Simulation summary

Q: What does r2SCAN+rVV10 give for amorphous Hf71Al29 oxynitride with 50% N (remark: a learned potential made the glass)?
A: The mass density is 8.458 g cm⁻³, the tensile modulus is 171 GPa, the average number of nearest neighbors per cation is 5.43, the average bond length is 2.070 Å and the energy of formation is -2.56 eV per atom.

Q: What does r2SCAN+rVV10 give for amorphous silicon aluminum boron oxynitride (Si0.62Al0.22B0.16O0.525N0.857) (remark: a learned potential made the glass)?
A: The mass density is 2.820 g cm⁻³, the tensile modulus is 180 GPa, the average number of nearest neighbors per cation is 3.88, the average bond length is 1.707 Å and the energy of formation is -1.72 eV per atom.

Q: What does r2SCAN+rVV10 give for amorphous silicon aluminum boron oxynitride (Si0.6Al0.28B0.12O1.354N0.297) (remark: a learned potential made the glass)?
A: The mass density is 2.576 g cm⁻³, the tensile modulus is 104 GPa, the average number of nearest neighbors per cation is 3.92, the average bond length is 1.671 Å and the energy of formation is -2.56 eV per atom.

Task: estimate the r2SCAN+rVV10 result for amorphous In17Ge16Se67 (remark: a learned potential made the glass).
Answer: mass density 4.829 g cm⁻³, tensile modulus 22.8 GPa, mean coordination number 2.98, average bond length 2.528 Å and energy of formation -0.331 eV per atom

Q: What does r2SCAN+rVV10 give for amorphous silicon magnesium oxynitride (Si0.57Mg0.43O0.801N0.512) (remark: a learned potential made the glass)?
A: The mass density is 2.883 g cm⁻³, the tensile modulus is 145 GPa, the average number of nearest neighbors per cation is 4.36, the average bond length is 1.875 Å and the energy of formation is -2.22 eV per atom.

Task: estimate the r2SCAN+rVV10 result for amorphous hafnium yttrium oxynitride (Hf0.78Y0.22O0.811N0.719) (remark: a learned potential made the glass).
Answer: mass density 8.780 g cm⁻³, tensile modulus 144 GPa, average number of nearest neighbors per cation 5.78, average bond length 2.177 Å and energy of formation -2.76 eV per atom

Task: estimate the r2SCAN+rVV10 result for amorphous As0.45Se0.3Ge0.25 (remark: a learned potential made the glass).
Answer: mass density 4.703 g cm⁻³, tensile modulus 29.3 GPa, mean coordination number 2.95, average bond length 2.453 Å and energy of formation -0.0220 eV per atom

Q: What does r2SCAN+rVV10 give for amorphous Hf0.33Ba0.31La0.3Al0.06O1.51 (remark: a learned potential made the glass)?
A: The mass density is 6.591 g cm⁻³, the tensile modulus is 70.9 GPa, the average number of nearest neighbors per cation is 6.16, the average bond length is 2.411 Å and the energy of formation is -3.53 eV per atom.

Q: What does r2SCAN+rVV10 give for amorphous Se0.44Ge0.25Sb0.17Te0.14 (remark: a learned potential made the glass)?
A: The mass density is 4.979 g cm⁻³, the tensile modulus is 20.7 GPa, the mean coordination number is 2.69, the average bond length is 2.562 Å and the energy of formation is -0.123 eV per atom.

Task: estimate the r2SCAN+rVV10 result for amorphous Ge19Te81 (remark: a learned potential made the glass).
Answer: mass density 5.497 g cm⁻³, tensile modulus 18.5 GPa, mean coordination number 2.52, average bond length 2.728 Å and energy of formation 0.0871 eV per atom

Task: estimate the r2SCAN+rVV10 result for amorphous Si0.82Y0.18Ox (remark: a learned potential made the glass).
Answer: mass density 2.796 g cm⁻³, tensile modulus 69.8 GPa, average number of nearest neighbors per cation 4.32, average bond length 1.777 Å and energy of formation -3.10 eV per atom

Q: What does r2SCAN+rVV10 give for amorphous Sc29Ti27Zr25La19 oxide (remark: a learned potential made the glass)?
A: The mass density is 4.835 g cm⁻³, the tensile modulus is 112 GPa, the average number of nearest neighbors per cation is 6.22, the average bond length is 2.167 Å and the energy of formation is -3.64 eV per atom.

Task: estimate the r2SCAN+rVV10 result for amorphous Al51Ca27Ba22 oxide (remark: a learned potential made the glass).
Answer: mass density 3.705 g cm⁻³, tensile modulus 76.6 GPa, average number of nearest neighbors per cation 5.16, average bond length 2.245 Å and energy of formation -3.23 eV per atom

Q: What does r2SCAN+rVV10 give for amorphous Te0.45Ge0.3Ga0.25 (remark: a learned potential made the glass)?
A: The mass density is 5.367 g cm⁻³, the tensile modulus is 37.0 GPa, the mean coordination number is 3.34, the average bond length is 2.633 Å and the energy of formation is -0.0928 eV per atom.

Task: estimate the r2SCAN+rVV10 result for amorphous Hf80Ba20 oxide (remark: a learned potential made the glass).
Answer: mass density 8.402 g cm⁻³, tensile modulus 114 GPa, average number of nearest neighbors per cation 6.56, average bond length 2.275 Å and energy of formation -3.68 eV per atom

Q: What does r2SCAN meta-GGA give for Fe0.51P0.25Co0.14Ta0.1 glass (remark: a learned potential made the glass)?
A: The mass density is 8.517 g cm⁻³, the mean coordination number is 11.8, the average bond length is 2.575 Å and the energy of formation is -0.200 eV per atom.

Q: What does r2SCAN+rVV10 give for amorphous silicon calcium aluminum oxynitride (Si0.65Ca0.26Al0.09O0.778N0.611) (remark: a learned potential made the glass)?
A: The mass density is 2.872 g cm⁻³, the tensile modulus is 121 GPa, the average number of nearest neighbors per cation is 4.61, the average bond length is 1.979 Å and the energy of formation is -2.24 eV per atom.

Task: estimate the r2SCAN+rVV10 result for amorphous Y51Si49 oxide (remark: a learned potential made the glass).
Answer: mass density 3.978 g cm⁻³, tensile modulus 101 GPa, average number of nearest neighbors per cation 5.33, average bond length 2.066 Å and energy of formation -3.44 eV per atom

Q: What does r2SCAN meta-GGA give for Fe0.67B0.33 glass (remark: a learned potential made the glass)?
A: The mass density is 7.070 g cm⁻³, the mean coordination number is 11.8, the average bond length is 2.386 Å and the energy of formation is -0.0296 eV per atom.

Q: What does r2SCAN+rVV10 give for amorphous Se0.89As0.11 (remark: a learned potential made the glass)?
A: The mass density is 4.228 g cm⁻³, the tensile modulus is 12.7 GPa, the mean coordination number is 2.11, the average bond length is 2.377 Å and the energy of formation is 0.0595 eV per atom.

Task: estimate the r2SCAN meta-GGA result for Fe0.76B0.16Y0.08 glass (remark: a learned potential made the glass).
Answer: mass density 6.917 g cm⁻³, mean coordination number 12.0, average bond length 2.576 Å and energy of formation 0.0479 eV per atom

Task: estimate the r2SCAN+rVV10 result for amorphous Hf0.5Ti0.39Mg0.11O1.89 (remark: a learned potential made the glass).
Answer: mass density 6.876 g cm⁻³, tensile modulus 135 GPa, average number of nearest neighbors per cation 5.95, average bond length 2.038 Å and energy of formation -3.50 eV per atom

Q: What does r2SCAN+rVV10 give for amorphous silicon aluminum boron oxynitride (Si0.51Al0.38B0.11O0.859N0.597) (remark: a learned potential made the glass)?
A: The mass density is 2.803 g cm⁻³, the tensile modulus is 154 GPa, the average number of nearest neighbors per cation is 4.00, the average bond length is 1.728 Å and the energy of formation is -2.16 eV per atom.

Q: What does r2SCAN meta-GGA give for amorphous Co0.41B0.24P0.2Fe0.15 (remark: a learned potential made the glass)?
A: The mass density is 6.943 g cm⁻³ and the energy of formation is -0.115 eV per atom.